1. 2H-silicon carbide, wurtzite-type initial configuration: GFN1-xTB (tight binding) energy relative to the P63mc (form 1) phase 19.63 meV per atom
2. 2H-zinc sulfide, wurtzite-type initial configuration: DFT-PBEsol energy relative to the P63mc (form 1) phase 2.18 meV per atom